Simulation summary

Compound & Symmetry & Functional & Volume [Å³/atom] \\
\hline
Au$_4$ZrO$_4$ (gold zirconium oxide) & P2$_1$, no. 4 & DFT (r2SCAN) & 14.6 \\